Simulation summary

r2SCAN gives NaCo2Se2 (I4/mmm) a net magnetic moment of 0.00 μB per atom.
r2SCAN+rVV10 gives TiRu2O7 (P2_12_12) a calculated band gap of 0.00 eV.
r2SCAN gives the (010) surface of TiCu2Au (Pmmn) a surface energy of 1.72 J/m².
r2SCAN+rVV10 gives SrYO2 (Pca2_1) a density of 4.16 g/cm³, an energy above competing phases of 96 meV/atom, a cohesive energy of 6.13 eV/atom and a states at Fermi level of 0.14 per eV per atom.
r2SCAN+rVV10 predicts that WSe5 (P1) has a volume of 24.1 Å³ per atom.
r2SCAN+rVV10 gives InGa3Sb4 (Pmn2_1) a net magnetic moment of 0.00 μB per atom.
r2SCAN gives Ta2RuAu (Pmmm) (no spin) a formation energy of -0.21 eV per atom.
PBEsol+DMFT at 600 K with a fixed double counting, paramagnetic gives LuCo2Tl (Pmma) (double counting: fixed, kelvin: 600) a paramagnet's gap by DMFT of 0.0 eV, a mass enhancement by DMFT of 2.03, an electronic heat capacity coefficient γ by DMFT, per formula unit of 35.5 mJ/(mol K²), a paramagnet's largest lasting local moment along one axis by DMFT of 0.78 μB and a largest instantaneous local moment along one axis by DMFT of 1.57 μB.